Relaxed structures from a DFT study of Sn on In's site at the In core of the 30° Shockley partial in InP (F-43m)

They can include metastable forms and reference structures, such as a clean host or a free molecule. Learned potentials proposed many of the starting structures, and made any amorphous part.

The defect in the dipole's cell (In287P288Sn, charge +1), relaxed in r2SCAN:
576
Lattice="22.3452 -20.4671 0.9988 21.172 20.4671 -0.9253 0 0 16.707" pbc="T T T"
P 13.006 9.791 -0.406
In 27.549 7.217 -0.256
P 27.513 9.773 -0.256
In 15.437 10.632 -0.275
In 29.907 10.641 -0.34
P 17.895 6.387 -0.228
P 25.142 6.372 -0.195
In 20.315 7.227 -0.192
P 20.285 9.782 -0.206
In 22.698 10.627 -0.202
P 15.468 13.193 -0.248
P 22.699 13.184 -0.162
In 17.893 14.042 -0.171
In 25.105 14.034 -0.197
In 25.218 3.818 -0.135
P 17.966 16.6 -0.076
P 25.13 16.591 -0.113
In 20.389 17.467 -0.055
In 15.857 0.444 0.033
In 22.939 0.415 0.023
P 13.521 -0.479 0.139
In 27.998 -2.982 0.235
In 13.545 -3.034 0.294
P 30.533 -7.226 0.392
P 32.977 -3.739 0.369
In 11.174 -6.57 0.486
In 32.957 -6.317 0.484
P 11.226 -4.054 0.496
P 8.736 -7.284 0.622
In 6.346 -3.006 0.741
In 35.42 -2.925 0.849
P 6.395 -0.441 0.875
In 4.061 0.466 0.997
P 42.965 -0.44 1.102
In 40.569 0.42 1.168
P 4.41 3.004 1.248
P 35.621 -0.393 1.279
In 6.864 3.83 1.307
P 6.926 6.389 1.423
In 35.926 3.884 1.519
P 9.976 -0.639 1.633
P 35.97 6.437 1.558
In 9.367 7.207 1.618
P 11.893 2.923 1.718
P 33.522 3.128 1.69
In 31.145 7.285 1.703
P 31.131 9.832 1.732
In 11.8 10.676 1.665
In 14.304 3.828 1.844
P 14.245 6.384 1.764
P 28.762 6.385 1.827
P 16.654 9.786 1.824
In 26.312 10.625 1.839
In 28.826 3.824 1.888
P 21.524 6.376 1.904
In 16.671 7.229 1.851
In 23.937 7.222 1.893
P 23.904 9.778 1.883
In 19.075 10.632 1.881
P 19.093 13.19 1.921
P 26.305 13.182 1.876
In 21.507 14.043 1.937
P 31.263 -0.453 1.979
P 19.183 2.974 1.953
P 26.426 2.967 1.957
In 21.596 3.822 1.968
P 21.567 16.602 2.03
In 23.977 17.466 2.002
P 24.174 -0.444 2.108
In 12.244 0.412 2.142
In 19.345 0.427 2.133
In 26.576 0.415 2.072
P 16.944 -0.426 2.184
P 19.528 -17.484 2.3
In 21.935 -16.636 2.252
P 22.001 -14.069 2.344
In 24.414 -13.242 2.329
P 21.934 -3.846 2.255
In 17.096 -2.976 2.3
In 24.345 -2.99 2.274
In 33.509 0.661 2.332
In 17.198 -13.197 2.402
P 17.211 -10.64 2.42
P 24.434 -10.646 2.358
In 19.606 -9.777 2.405
In 26.892 -9.789 2.406
P 19.574 -7.231 2.358
P 26.862 -7.24 2.393
In 21.979 -6.394 2.368
P 14.706 -3.847 2.409
P 29.233 -3.835 2.357
In 31.657 -2.947 2.394
In 14.746 -6.402 2.45
In 29.294 -6.387 2.462
In 9.961 -3.105 2.479
P 31.729 -10.685 2.563
In 12.373 -9.82 2.568
P 12.355 -7.27 2.611
P 34.165 -7.217 2.6
In 7.531 -6.437 2.718
In 36.602 -6.397 2.828
P 7.559 -3.884 2.778
In 7.827 0.428 2.806
P 36.659 -3.839 2.919
In 39.107 -3.01 3.018
P 2.977 -0.439 3.104
P 39.372 -0.46 3.238
In 0.588 0.431 3.164
In 36.98 0.372 3.35
P 8.137 2.93 3.379
P 37.097 2.957 3.572
In 10.595 3.727 3.746
P 10.585 6.311 3.729
In 34.773 7.267 3.665
In 32.379 3.986 3.806
P 32.345 6.515 3.795
In 13.004 7.215 3.834
P 13.006 9.788 3.773
In 29.925 10.657 3.832
In 27.556 7.235 3.917
P 27.525 9.791 3.919
In 15.433 10.638 3.903
P 15.456 13.201 3.929
P 15.526 2.971 3.969
P 30.035 2.968 3.964
In 17.954 3.817 4.026
In 25.218 3.822 4.037
P 17.888 6.374 3.951
P 25.151 6.378 3.978
In 20.308 7.222 3.987
P 20.287 9.78 3.97
In 22.701 10.632 3.975
P 22.715 13.192 4.014
In 17.882 14.041 4.011
In 25.124 14.05 3.979
In 30.124 0.39 4.107
P 22.815 2.969 4.063
P 17.945 16.599 4.114
P 25.192 16.613 4.062
In 20.365 17.462 4.127
P 20.583 -0.443 4.204
P 27.732 -0.45 4.198
In 15.657 0.427 4.236
In 22.976 0.42 4.188
P 23.132 -17.475 4.339
In 25.55 -16.61 4.339
In 20.72 -2.992 4.344
In 18.315 -16.635 4.399
P 25.626 -14.042 4.43
In 20.788 -13.22 4.44
P 23.213 -7.236 4.443
P 18.317 -3.838 4.379
P 25.566 -3.841 4.38
In 27.989 -2.988 4.421
P 13.219 -0.434 4.369
P 18.385 -14.069 4.476
In 28.058 -13.21 4.499
P 20.809 -10.656 4.471
P 28.081 -10.646 4.513
In 16.003 -9.799 4.526
In 23.204 -9.783 4.476
P 15.972 -7.248 4.519
In 18.368 -6.388 4.459
In 25.635 -6.39 4.472
P 32.991 -3.728 4.543
In 13.473 -2.985 4.477
P 13.606 -10.657 4.621
In 30.519 -9.792 4.627
P 30.535 -7.221 4.57
In 11.111 -6.36 4.673
In 32.959 -6.31 4.66
P 11.057 -3.768 4.69
P 8.732 -7.257 4.798
In 6.434 -2.999 4.908
In 35.46 -2.969 5.02
P 6.739 -0.437 4.999
In 4.295 0.43 5.137
In 33.595 0.653 5.131
P 42.884 -0.444 5.293
In 40.493 0.424 5.373
P 4.444 2.989 5.41
P 35.841 -0.472 5.483
In 6.885 3.818 5.463
P 6.932 6.382 5.583
In 35.951 3.892 5.678
P 35.975 6.442 5.742
In 9.365 7.209 5.785
In 11.794 10.677 5.838
P 11.841 2.888 5.926
P 33.564 3.104 5.863
P 14.23 6.361 5.946
In 31.139 7.297 5.901
P 31.129 9.84 5.912
In 14.274 3.797 6.032
In 28.815 3.832 6.03
P 28.757 6.391 6
In 16.659 7.217 6.026
P 16.649 9.777 5.998
In 26.311 10.619 6.016
P 19.191 2.973 6.125
P 26.418 2.971 6.131
In 21.603 3.821 6.143
P 21.527 6.375 6.079
In 23.939 7.22 6.067
P 23.903 9.776 6.06
In 19.072 10.626 6.056
P 19.095 13.185 6.092
P 26.299 13.174 6.059
In 21.51 14.043 6.107
P 31.471 -0.381 6.181
P 21.575 16.603 6.194
In 23.985 17.478 6.159
P 16.967 -0.436 6.28
P 24.148 -0.443 6.302
In 19.363 0.424 6.266
In 26.54 0.419 6.272
In 21.92 -16.623 6.432
P 21.926 -3.837 6.449
P 19.512 -17.483 6.477
P 21.999 -14.062 6.516
In 24.41 -13.202 6.521
P 24.448 -10.642 6.541
P 19.58 -7.236 6.544
In 21.988 -6.386 6.53
P 14.709 -3.857 6.535
P 29.262 -3.812 6.53
In 17.099 -2.985 6.455
In 24.339 -2.989 6.454
In 17.202 -13.193 6.578
P 17.201 -10.638 6.613
In 19.602 -9.79 6.567
In 26.871 -9.791 6.599
P 26.87 -7.233 6.564
In 14.753 -6.411 6.607
In 29.297 -6.372 6.638
In 31.686 -2.903 6.57
In 12.102 0.404 6.565
P 31.724 -10.684 6.733
In 12.375 -9.826 6.702
P 12.358 -7.277 6.699
P 34.161 -7.217 6.777
In 7.526 -6.451 6.907
In 9.925 -3.102 6.919
In 36.598 -6.401 7.018
P 7.527 -3.903 7
P 36.647 -3.845 7.128
In 39.086 -2.995 7.208
P 3.009 -0.425 7.191
In 7.682 0.448 7.232
In 0.612 0.432 7.279
P 39.311 -0.443 7.462
In 36.919 0.451 7.605
P 8.09 2.969 7.58
P 9.932 -0.628 7.744
P 37.098 3.006 7.762
In 34.758 7.279 7.841
In 10.561 3.747 7.942
P 10.573 6.326 7.907
P 13.002 9.792 7.948
In 32.364 3.902 7.954
P 32.351 6.457 7.962
In 12.997 7.22 8.01
In 29.91 10.642 8.014
P 15.555 2.976 8.142
P 29.998 3.001 8.129
P 17.896 6.386 8.126
In 27.55 7.218 8.098
P 20.285 9.782 8.147
P 27.515 9.774 8.098
In 15.434 10.631 8.079
P 15.467 13.192 8.105
In 30.179 0.455 8.211
P 22.812 2.968 8.244
In 17.97 3.835 8.197
In 25.219 3.819 8.218
P 25.143 6.373 8.158
In 20.315 7.227 8.162
In 22.699 10.627 8.152
P 22.699 13.184 8.192
In 17.892 14.041 8.183
In 25.105 14.034 8.156
P 25.131 16.591 8.24
P 27.785 -0.433 8.343
P 17.966 16.599 8.277
In 20.389 17.467 8.299
P 20.535 -0.431 8.392
In 15.858 0.444 8.387
In 22.94 0.417 8.376
P 23.14 -17.476 8.502
In 25.56 -16.615 8.499
In 20.699 -2.98 8.523
P 13.522 -0.48 8.493
In 18.327 -16.624 8.583
P 25.631 -14.055 8.599
In 20.794 -13.21 8.611
P 20.82 -10.65 8.64
In 23.229 -9.795 8.636
P 23.219 -7.24 8.612
In 18.357 -6.386 8.628
In 25.636 -6.387 8.638
P 18.294 -3.831 8.559
P 25.579 -3.834 8.552
In 13.547 -3.035 8.648
In 28.001 -2.974 8.588
P 18.391 -14.062 8.654
In 28.061 -13.221 8.668
P 28.09 -10.655 8.691
In 15.979 -9.794 8.706
P 15.953 -7.238 8.701
P 30.531 -7.226 8.745
P 32.977 -3.739 8.722
P 13.573 -10.631 8.801
In 30.519 -9.798 8.804
In 11.175 -6.569 8.839
In 32.954 -6.318 8.837
P 11.227 -4.053 8.849
P 8.737 -7.283 8.975
In 6.346 -3.005 9.094
In 35.419 -2.927 9.203
P 6.394 -0.44 9.228
In 4.061 0.471 9.35
P 42.965 -0.441 9.455
In 40.569 0.42 9.522
P 35.62 -0.395 9.634
P 4.407 3.01 9.602
In 6.86 3.834 9.66
P 6.92 6.393 9.775
In 35.924 3.883 9.872
P 35.967 6.435 9.912
P 9.976 -0.638 9.987
P 33.52 3.126 10.043
In 9.361 7.208 9.971
In 11.794 10.676 10.019
P 11.892 2.923 10.071
P 14.244 6.384 10.116
In 31.146 7.286 10.057
P 31.133 9.832 10.086
In 14.303 3.828 10.197
In 28.827 3.826 10.242
P 28.763 6.386 10.181
In 16.671 7.229 10.204
In 23.937 7.223 10.247
P 16.654 9.786 10.177
P 23.904 9.779 10.237
In 19.075 10.632 10.234
In 26.313 10.625 10.193
P 26.305 13.182 10.23
P 31.263 -0.453 10.332
P 19.184 2.974 10.307
P 26.427 2.97 10.311
In 21.597 3.822 10.322
P 21.525 6.376 10.257
P 19.092 13.19 10.274
In 21.507 14.043 10.29
In 26.577 0.418 10.424
P 21.567 16.602 10.384
In 23.978 17.466 10.355
P 16.945 -0.426 10.538
P 24.175 -0.439 10.462
In 12.245 0.411 10.496
In 19.346 0.426 10.487
In 21.934 -16.626 10.603
P 21.93 -3.835 10.615
In 24.343 -2.986 10.62
P 19.53 -17.486 10.652
P 22.005 -14.065 10.687
In 17.194 -13.196 10.749
In 24.417 -13.214 10.692
P 24.446 -10.652 10.732
In 19.601 -9.791 10.72
P 19.582 -7.237 10.71
P 26.86 -7.245 10.735
In 21.989 -6.385 10.683
P 29.235 -3.836 10.709
In 17.099 -2.977 10.651
In 31.656 -2.948 10.747
In 33.509 0.66 10.686
P 17.2 -10.641 10.78
In 26.867 -9.8 10.768
In 14.748 -6.404 10.801
In 29.284 -6.39 10.812
P 14.708 -3.848 10.763
In 9.962 -3.104 10.832
P 31.722 -10.683 10.917
In 12.376 -9.82 10.923
P 12.356 -7.27 10.964
P 34.164 -7.217 10.953
In 7.532 -6.436 11.071
P 7.559 -3.884 11.131
In 36.601 -6.398 11.181
In 7.827 0.429 11.158
P 36.659 -3.839 11.273
In 39.107 -3.01 11.372
P 2.977 -0.439 11.456
In 0.588 0.431 11.516
P 39.371 -0.46 11.592
In 36.98 0.371 11.703
P 8.137 2.931 11.73
P 37.097 2.957 11.925
In 34.773 7.266 12.019
In 10.595 3.726 12.099
P 10.586 6.311 12.08
P 32.345 6.515 12.15
P 13.006 9.788 12.125
In 32.379 3.986 12.16
In 13.004 7.215 12.187
In 29.925 10.657 12.186
P 15.526 2.971 12.322
P 30.035 2.968 12.318
P 17.888 6.374 12.305
P 25.151 6.378 12.332
In 20.308 7.222 12.34
In 27.556 7.235 12.271
P 20.287 9.78 12.323
P 27.525 9.792 12.273
In 15.433 10.638 12.255
In 22.701 10.632 12.329
P 15.456 13.2 12.283
In 25.124 14.05 12.333
P 22.815 2.97 12.417
In 17.954 3.818 12.379
In 25.218 3.822 12.391
P 22.715 13.192 12.367
In 17.882 14.041 12.364
P 25.192 16.613 12.415
In 22.975 0.42 12.541
In 30.124 0.389 12.46
P 17.945 16.599 12.467
In 20.365 17.462 12.48
P 20.583 -0.441 12.562
P 27.732 -0.45 12.551
In 15.658 0.427 12.588
P 23.133 -17.475 12.689
In 18.314 -16.636 12.748
In 25.55 -16.611 12.698
P 18.317 -3.838 12.734
P 25.566 -3.842 12.729
In 20.719 -2.991 12.699
P 13.22 -0.435 12.722
P 18.385 -14.07 12.825
P 25.627 -14.044 12.791
In 20.788 -13.221 12.773
P 20.808 -10.657 12.808
In 23.203 -9.785 12.79
P 23.213 -7.237 12.781
In 18.368 -6.388 12.794
In 25.635 -6.391 12.806
In 13.473 -2.985 12.828
In 27.989 -2.989 12.771
In 28.058 -13.21 12.857
P 28.08 -10.646 12.874
In 16.004 -9.799 12.882
P 15.973 -7.249 12.874
P 30.535 -7.222 12.919
P 32.991 -3.728 12.896
P 13.607 -10.657 12.979
In 30.519 -9.793 12.986
In 11.111 -6.36 13.025
In 32.959 -6.31 13.012
P 11.057 -3.768 13.043
P 8.732 -7.257 13.151
In 6.435 -2.999 13.262
In 35.46 -2.969 13.374
P 6.742 -0.438 13.352
In 4.297 0.425 13.49
In 33.596 0.653 13.484
P 42.883 -0.443 13.645
In 40.493 0.423 13.726
P 35.842 -0.47 13.838
P 4.449 2.983 13.764
In 6.889 3.814 13.817
P 6.938 6.378 13.936
In 35.952 3.893 14.031
P 35.979 6.443 14.096
In 9.371 7.207 14.139
P 33.566 3.104 14.217
In 11.8 10.677 14.192
P 11.841 2.887 14.279
P 14.23 6.361 14.298
In 31.138 7.296 14.255
P 31.128 9.84 14.267
In 14.274 3.797 14.386
In 28.814 3.83 14.384
P 21.527 6.375 14.432
P 28.756 6.389 14.354
In 16.659 7.217 14.379
In 23.939 7.22 14.42
P 16.649 9.778 14.35
P 23.902 9.776 14.413
In 19.072 10.626 14.409
In 26.31 10.619 14.37
P 19.095 13.185 14.446
P 26.298 13.174 14.413
P 31.47 -0.381 14.535
P 19.19 2.974 14.48
P 26.417 2.968 14.484
In 21.602 3.821 14.497
In 21.51 14.043 14.461
P 21.575 16.603 14.547
In 23.985 17.476 14.512
P 16.967 -0.435 14.634
In 19.361 0.426 14.621
In 26.538 0.416 14.625
P 24.147 -0.447 14.655
P 19.511 -17.481 14.829
In 21.92 -16.632 14.782
In 21.976 -6.396 14.846
P 21.929 -3.847 14.809
In 17.096 -2.985 14.807
In 24.34 -2.993 14.801
P 21.996 -14.065 14.859
In 17.205 -13.194 14.925
In 24.407 -13.23 14.884
P 24.438 -10.635 14.915
In 19.606 -9.777 14.882
P 19.572 -7.231 14.896
P 26.873 -7.229 14.907
P 14.707 -3.856 14.888
P 29.26 -3.812 14.883
In 31.687 -2.903 14.924
In 12.101 0.402 14.917
P 17.213 -10.638 14.973
In 26.898 -9.779 14.963
In 14.751 -6.409 14.958
In 29.306 -6.37 14.988
P 31.73 -10.685 15.087
In 12.374 -9.826 15.057
P 12.358 -7.277 15.052
P 34.162 -7.217 15.13
In 7.525 -6.452 15.26
In 9.925 -3.104 15.272
In 36.598 -6.401 15.371
P 7.527 -3.904 15.353
P 36.647 -3.844 15.481
P 3.009 -0.427 15.544
In 39.087 -2.995 15.561
In 0.611 0.429 15.632
In 7.683 0.447 15.586
P 39.312 -0.442 15.816
P 8.093 2.967 15.934
In 36.922 0.454 15.959
P 9.932 -0.63 16.097
P 37.103 3.012 16.115
In 34.759 7.279 16.195
In 10.564 3.745 16.296
In 32.364 3.9 16.307
P 10.578 6.324 16.261
P 32.352 6.456 16.315
In 13 7.219 16.364
P 15.555 2.976 16.495
P 29.997 2.998 16.482
In 30.176 0.45 16.564
P 22.811 2.966 16.598
In 17.969 3.837 16.55
P 20.535 -0.435 16.746
P 27.78 -0.44 16.697
P 23.14 -17.477 16.856
In 18.333 -16.619 16.936
In 25.564 -16.629 16.852
P 18.291 -3.829 16.913
P 25.569 -3.847 16.906
In 20.696 -2.983 16.876
P 25.642 -14.064 16.952
P 18.398 -14.048 17.007
In 20.812 -13.237 16.963
In 28.074 -13.23 17.022
P 28.102 -10.662 17.046
P 20.835 -10.641 16.993
Sn 23.231 -9.797 16.988
P 23.218 -7.258 16.967
In 18.348 -6.38 16.982
In 25.669 -6.395 16.992
In 15.981 -9.791 17.059
P 15.949 -7.237 17.055
P 13.576 -10.631 17.154
In 30.534 -9.797 17.159
